{"formula": "clean Si(001)-(2×1)", "case": "reaction GeH3Cl(g) → GeH3* + Cl* (dissociative adsorption; the two halves go to facing atoms of two dimer rows) at whichever two nearby dimer atoms give the lowest path (bare Si and bare Si), periodic surface cell, 2.36 nm²", "xc": "transition-state theory on rev-vdW-DF2//r²SCAN+rVV10", "remark": "r2SCAN+rVV10 missed its lab check on barriers; a state with two lone dangling bonds may have a lower, spin-polarized form; the saddle may be that of another motion", "log10(rate/s⁻¹) per free site from the gas at 1 Torr, 600 °C": 4.5, "log10(rate/s⁻¹) per free site from the gas at 1 Torr, 800 °C": 4.1, "log10(rate/s⁻¹) per free site from the gas at 1 Torr, 1000 °C": 3.8}
{"formula": "GaN (gallium mononitride)", "sg": "#216", "case": "CTB on (111), rotation twin, repeat distance 34 Å along the normal", "xc": "HSE06 on r²SCAN geometries", "remark": "not checked against measurements; a shift away from the gap comes only from the repetition", "calculated narrowing of the energy gap Eg [eV]": -0.006, "valence-band offset relative to the perfect crystal (positive when the edge is higher) [eV]": 0.007, "conduction-band-edge shift with respect to the defect-free crystal, ΔE_CBM [eV]": 0.013}
{"formula": "amorphous gallium zinc oxide with an atomic Ga:Zn ratio of 5:1", "case": "Zn atom (bonded to 4 O; 3.14 Å from the defect) at an O vacancy holding two H (charge +2; as one H on metal and a hydroxyl; the missing O was bonded to 3 Ga; nearest metals Ga at 1.8 Å, Ga at 1.9 Å, Ga at 2.2 Å, Ga at 3.4 Å and Ga at 3.7 Å)", "xc": "HSE06 on r²SCAN geometries", "remark": "such values missed their lab check; a learned potential made the glass", "electric quadrupole interaction constant C_Q(⁶⁷Zn) [MHz]": 22.5}
{"formula": "H-covered Ge(110)", "case": "reaction SiHSiH3(g) + H* → SiH2(SiH3)* (insertion in a surface bond) at a surface Ge atom, 1.36 nm² cell", "xc": "r²SCAN+rVV10", "remark": "not checked against measurements; no saddle was found", "Ea (relative to the path's starting point) [eV]": 0.00}